Simulation summary

| Formula | Symmetry | Case | Theory | Remark | Result |
|---|---|---|---|---|---|
| ScSeS | P-1 | holes | HSE06 + spin-orbit coupling | - | thermopower S with 1e+18 carriers/cm³ at 300 K 541 uV/K; thermopower S with 1e+19 carriers/cm³ at 300 K 345 uV/K; thermopower S with 1e+20 carriers/cm³ at 300 K 161 uV/K; thermopower S with 1e+21 carriers/cm³ at 300 K 45 uV/K |
| CuAlSnSe4 | I-4 | holes | HSE06 + spin-orbit coupling | - | maximum PF/τ at 300 K 11 ×10¹⁰ W/(m K² s); maximum PF/τ at 600 K 36 ×10¹⁰ W/(m K² s); maximum PF/τ at 900 K 59 ×10¹⁰ W/(m K² s) |
| CuAlCr4S8 | F-43m | T = 300 K | r2SCAN meta-GGA | - | size of cubic forces relative to harmonic forces in per cent for classical thermal motion 16; percentage contribution of four-phonon processes to the scattering of heat-carrying phonons 6; percentage contribution of tunneling to thermal conductivity 1 |
| BiCuO2 | C2/m | - | r2SCAN meta-GGA | - | εs 26.7 |
| BaPbF6 | R-3 | - | r2SCAN meta-GGA | - | highest infrared-active longitudinal optical mode frequency 525 1/cm |
| SnS2 | Fd-3m | holes | r2SCAN + spin-orbit coupling | - | thermopower S with 1e+18 carriers/cm³ at 300 K 765 uV/K; thermopower S with 1e+19 carriers/cm³ at 300 K 567 uV/K; thermopower S with 1e+20 carriers/cm³ at 300 K 369 uV/K; thermopower S with 1e+21 carriers/cm³ at 300 K 177 uV/K |
| B2 ZrZn | - | - | r2SCAN + spin-orbit coupling | The undoped crystal's own electrons and holes change the coefficient by 10 μV/K or more up to 10²¹ per cm³ at 300 K, up to 10²¹ at 600 K and up to 10²¹ at 900 K, and the second set's often at heavier doping and lower temperature too. Those values hang on the overlap, and on giving electrons and holes the same relaxation time. HSE06 gives these bands no gap | undoped Seebeck coefficient at 300 K in the density-of-states scattering model -7 uV/K; undoped Seebeck coefficient at 600 K in the density-of-states scattering model -10 uV/K; undoped Seebeck coefficient at 900 K in the density-of-states scattering model -9 uV/K |
| Y2BiIrO8 | Cmmm | T = 600 K | r2SCAN meta-GGA | - | size of cubic forces relative to harmonic forces in per cent for classical thermal motion 21; percentage contribution of four-phonon processes to the scattering of heat-carrying phonons 11; percentage contribution of tunneling to thermal conductivity 6 |
| HoB2C2 | P4/mbm | - | HSE06 hybrid DFT | - | Seebeck coefficient Sa of the undoped material at 300 K -1 uV/K; Seebeck coefficient Sa of the undoped material at 600 K -3 uV/K; Seebeck coefficient Sa of the undoped material at 900 K -4 uV/K; intrinsic c-axis thermopower at 300 K -11 uV/K; intrinsic c-axis thermopower at 600 K -22 uV/K; intrinsic c-axis thermopower at 900 K -28 uV/K |
| AgSiBO4 | I-4 | - | r2SCAN meta-GGA | signs depend on the cell's orientation | SHG coefficient d14 -0.61 pm/V; SHG coefficient d31 -0.27 pm/V |
| TeSO5 | P-1 | conduction electrons | r2SCAN + spin-orbit coupling | The electrons are so heavy that they may hop rather than move in bands, which the calculation assumes | maximum PF/τ at 300 K 3.6 ×10¹⁰ W/(m K² s); maximum PF/τ at 600 K 3.3 ×10¹⁰ W/(m K² s); maximum PF/τ at 900 K 3.0 ×10¹⁰ W/(m K² s) |
| monoclinic K2TeCl6 | - | conduction electrons | HSE06 + spin-orbit coupling | - | maximum PF/τ at 300 K 6.1 ×10¹⁰ W/(m K² s); maximum PF/τ at 600 K 9.3 ×10¹⁰ W/(m K² s); maximum PF/τ at 900 K 9.0 ×10¹⁰ W/(m K² s) |
| BaYZn3GaO7 | P63mc | conduction electrons | r2SCAN + spin-orbit coupling | - | thermopower S with 1e+18 carriers/cm³ at 300 K -353 uV/K; thermopower S with 1e+19 carriers/cm³ at 300 K -169 uV/K; thermopower S with 1e+20 carriers/cm³ at 300 K -46 uV/K |
| YScIn2O6 | R3 | - | r2SCAN meta-GGA | - | largest longitudinal component of the piezoelectric stress tensor in any direction 0.30 C/m2; maximum longitudinal piezoelectric coefficient d33* 1.9 pC/N; highest shear-mode piezoelectric charge coefficient 3.9 pC/N; absolute hydrostatic piezoelectric constant dh 1.8 pC/N; largest longitudinal piezoelectric voltage constant 15.7 mV m/N; highest thickness coupling coefficient k_t² 0.3 % |
| smirnite (Bi2O2(TeO3)) | - | holes | HSE06 + spin-orbit coupling | - | maximum PF/τ at 300 K 5.2 ×10¹⁰ W/(m K² s); maximum PF/τ at 600 K 8.4 ×10¹⁰ W/(m K² s); maximum PF/τ at 900 K 9.4 ×10¹⁰ W/(m K² s) |
| layered monoclinic GeS2 | - | conduction electrons | r2SCAN + spin-orbit coupling | - | thermopower S with 1e+18 carriers/cm³ at 900 K -654 uV/K; thermopower S with 1e+19 carriers/cm³ at 900 K -456 uV/K; thermopower S with 1e+20 carriers/cm³ at 900 K -259 uV/K; thermopower S with 1e+21 carriers/cm³ at 900 K -82 uV/K |